First-principles data

compound	symmetry	method	single-crystal elastic constant C11 [GPa]	single-crystal elastic constant C12 [GPa]	single-crystal elastic constant C13 [GPa]	single-crystal elastic constant C33 [GPa]	single-crystal elastic constant C44 [GPa]
Fe$_{2}$CoNi	P4mm	PET-OMat-S (machine-learned potential)	148.3	170.8	118.1	222.9	98.41
SrSi$_{2}$	I4/mmm	MACE-MPA-0 (machine-learned potential)	51.66	27.88	3.52	142.7	-6.95